Ge$_2$MoZr$_2$(1 0 0) slab (space group No. 127), 13.6 Å thick by r²SCAN → WF 3.94 eV
Ag$_8$In$_2$Mg(1 1 0) slab (space group No. 12), 8.1 Å thick by DFT-LDA → WF 4.20 eV
Ir$_3$Rh$_5$(1 1 0) slab (space group No. 123), 9.5 Å thick by GGA-PBEsol → WF 5.39 eV
CaTl$_3$(1 1 1) slab (space group No. 221), 16.5 Å thick by HSE → WF 3.50 eV